First-principles data

the gas-phase protolysis Rh(Me-amd)(CO)2 + PH3 → Rh(PH2)(CO)2 + HMe-amd (HMe-amd: N,N'-dimethylacetamidine, Me-amd: N,N'-dimethylacetamidinate) was studied in ωB97X-D3(BJ), where its Rh-N distance (reacting bond in the first reactant) equals 2.07 Å, its Rh-N Mayer bond order (reacting bond in the first reactant) equals 0.93, its Hirshfeld charge on the Rh in the first reactant equals 0.22 e, its H-P distance (reacting bond in the second reactant) equals 1.42 Å and its H-P Mayer bond order (reacting bond in the second reactant) equals 0.98.